Computed values

neodymium nickel germanide Nd3Ni2Ge2 (Pbcm, #57), gap: HSE06 by Meep, on r2SCAN → reticle-induced offset in best focus between two pitches 9.2 nm, photomask dense-line image contrast 92.8 %